Within RPBE on rescaled r²SCAN geometries, a self-supporting film (orientation (100), thickness 1.1 nm) of CoSi (cobalt monosilicide) (space group P2_13) (thickness 20 atomic layers, each face terminated by Co and Si and cut 0.87 Å above the subsurface Co/Si layer, ordered Cl adatoms on the top face only, areal density 5.2 nm⁻²) (remark: functionals differ widely on its moments) is found to have a largest atomic moment, m_max of 0.17 μB, an algebraically smallest magnetic moment on any atom (largest moment defined as positive) of -0.13 μB and a net magnetic moment per 21-atom cell (sum of atomic moments) of 0.27 μB.
Within PBEsol on rescaled r²SCAN geometries, a free-standing 3.04 nm thick (111) film of ZrN (space group Fm-3m) (23 atomic layers, both faces Zr-terminated) (remark: functionals differ widely on its moments; another spin state competes) is found to have a largest atomic moment, m_max of 0.08 μB, an algebraically smallest magnetic moment on any atom (largest moment defined as positive) of -0.08 μB and a net magnetic moment per 23-atom cell (sum of atomic moments) of 0.00 μB.
Within DFT-r2SCAN, (10-10) cleavage of TaN (tantalum(III) nitride) (space group P-62m) (ε-phase, cleavage through a 1.50 Å interlayer gap giving mixed Ta–N and pure Ta terminations) (remark: r2SCAN probably overstates the clean faces' magnetism) is found to have a maximum local magnetic moment at a rigid opening of 1.9 Å of 0.40 μB, a maximum local magnetic moment at a rigid opening of 2.6 Å of 0.41 μB, a maximum local magnetic moment at a rigid opening of 3.6 Å of 0.43 μB and a largest site magnetic moment with the two halves moved rigidly far apart of 0.43 μB.
A self-supporting film (orientation (100), thickness 0.72 nm) of Nb3Al (triniobium aluminide) (space group Pm-3n) (5 atomic planes, Al/Nb termination top and bottom) was studied in DFT-r2SCAN (remark: magnetic here, unlike the bulk, perhaps spuriously; functionals differ widely on its moments), where its largest atomic moment, m_max equals 0.11 μB, its algebraically smallest magnetic moment on any atom (largest moment defined as positive) equals -0.03 μB and its net magnetic moment per 11-atom cell (sum of atomic moments) equals 0.38 μB.
Within DFT-PBEsol, a freestanding NW (wire axis ∥ [111], D = 0.83 nm) of Co (cobalt metal) (space group Fm-3m) (31 atoms per unit cell) (remark: a lower magnetic state may have been missed) is found to have a largest atomic moment, m_max of 1.85 μB, an algebraically smallest magnetic moment on any atom (largest moment defined as positive) of 1.61 μB and a net magnetic moment per 31-atom cell (sum of atomic moments) of 53.89 μB.
A self-supporting film (orientation (101), thickness 0.59 nm) of MoSi2 (moly disilicide) (space group I4/mmm) (atomic layers: 6, termination: Si on Mo (both surfaces), as-cut outer layer spacing: 0.99 Å, adsorbate: N (ordered, top surface), coverage: 7.4 atoms/nm²) was studied in PBEsol on rescaled r²SCAN geometries (remark: partly reconstructed from the ideal cut; functionals differ widely on its moments), where its largest atomic moment, m_max equals 0.00 μB.
Within RPBE on rescaled r²SCAN geometries, a self-supporting film (orientation (001), thickness 2.93 nm) of TaAs (tantalum monoarsenide) (space group I4_1md) (20 atomic layers thick, inequivalent surfaces, Ta termination on top) is found to have a largest atomic moment, m_max of 0.67 μB, an algebraically smallest magnetic moment on any atom (largest moment defined as positive) of -0.01 μB and a net magnetic moment per 20-atom cell (sum of atomic moments) of 0.69 μB.
Within DFT-r2SCAN, a self-supporting film (orientation (0001), thickness 5.1 nm) of Ti (titanium) (space group P6_3/mmc) (22-layer slab) (remark: magnetic here, unlike the bulk, perhaps spuriously; functionals differ widely on its moments) is found to have a largest atomic moment, m_max of 0.91 μB, an algebraically smallest magnetic moment on any atom (largest moment defined as positive) of -0.91 μB and a net magnetic moment per 22-atom cell (sum of atomic moments) of 0.00 μB.
Within DFT-r2SCAN, a free-standing 0.47 nm diameter [2-1-10] nanowire of Ta2N (space group P-3m1) (4 atoms per repeat, as Ta2N2) (remark: magnetic here, unlike the bulk, perhaps spuriously) is found to have a largest atomic moment, m_max of 0.30 μB, an algebraically smallest magnetic moment on any atom (largest moment defined as positive) of -0.30 μB and a net magnetic moment per 4-atom cell (sum of atomic moments) of 0.00 μB.
Within DFT-PBEsol, a free-standing 0.52 nm thick (100) film of Ni (space group Fm-3m) (3 atomic layers) is found to have a largest atomic moment, m_max of 0.73 μB, an algebraically smallest magnetic moment on any atom (largest moment defined as positive) of 0.63 μB and a net magnetic moment per 3-atom cell (sum of atomic moments) of 2.09 μB.